DFT results

We ran r2SCAN+rVV10 on TlCuThSe3 (Cmcm) and found that its pressure coefficient of the band gap dE_g/dP is -108 meV/GPa, its calculated band-gap deformation potential dE_g/d ln V is 3.84 eV, its calculated direct band gap deformation potential ∂Eg,dir/∂ln V is 1.78 eV and its bulk modulus is 35.5 GPa. When Ba₃Al₂F₁₂ (No. 58) is calculated with r²SCAN, the pressure coefficient of the band gap dE_g/dP is 75.2 meV/GPa, the calculated band-gap deformation potential dE_g/d ln V is -4.93 eV, the calculated direct band gap deformation potential ∂Eg,dir/∂ln V is -4.93 eV and the bulk modulus is 65.6 GPa. We ran r²SCAN on NdP₃O₉·3H₂O (No. 174) (remark: 4f levels left out) and found that its pressure coefficient of the band gap dE_g/dP is 107 meV/GPa, its calculated band-gap deformation potential dE_g/d ln V is -4.10 eV, its calculated direct band gap deformation potential ∂Eg,dir/∂ln V is -4.70 eV and its bulk modulus is 38.2 GPa. We ran r2SCAN+rVV10 on rhombohedral caesium germanium bromide and found that its pressure coefficient of the band gap dE_g/dP is -487 meV/GPa, its calculated band-gap deformation potential dE_g/d ln V is 6.92 eV, its calculated direct band gap deformation potential ∂Eg,dir/∂ln V is 6.92 eV and its bulk modulus is 14.2 GPa. We ran r2SCAN+rVV10 on GeOF2 (P21) and found that its pressure coefficient of the band gap dE_g/dP is -64.0 meV/GPa, its calculated band-gap deformation potential dE_g/d ln V is 1.07 eV, its calculated direct band gap deformation potential ∂Eg,dir/∂ln V is 1.12 eV and its bulk modulus is 16.7 GPa. When Ca3Zr2O7 (Cmcm) is calculated with r²SCAN, the pressure coefficient of the band gap dE_g/dP is 9.4 meV/GPa, the calculated band-gap deformation potential dE_g/d ln V is -1.37 eV, the calculated direct band gap deformation potential ∂Eg,dir/∂ln V is -1.37 eV and the bulk modulus is 145 GPa. We ran r2SCAN+rVV10 on (NH₄)₂Mo₄O₁₃ (No. 2) and found that its pressure coefficient of the band gap dE_g/dP is -8.5 meV/GPa, its calculated band-gap deformation potential dE_g/d ln V is 0.29 eV, its calculated direct band gap deformation potential ∂Eg,dir/∂ln V is 0.25 eV and its bulk modulus is 33.6 GPa. We ran r2SCAN+rVV10 on C₁₆H₁₂BrNO (No. 2) and found that its pressure coefficient of the band gap dE_g/dP is -118 meV/GPa, its calculated band-gap deformation potential dE_g/d ln V is 1.36 eV, its calculated direct band gap deformation potential ∂Eg,dir/∂ln V is 1.36 eV and its bulk modulus is 11.6 GPa.